Simulation summary

Ti2AuC in R-3m by r2SCAN => imaginary part of the interband dielectric function at 3 eV 12, imaginary part of the interband dielectric function at 5 eV 12
SrRhPdP2 in I-4m2 by r2SCAN => imaginary part of the interband dielectric function at 0.5 eV 41, imaginary part of the interband dielectric function at 0.75 eV 32, imaginary part of the interband dielectric function at 1 eV 23, imaginary part of the interband dielectric function at 1.25 eV 18, imaginary part of the interband dielectric function at 1.5 eV 18, imaginary part of the interband dielectric function at 2 eV 12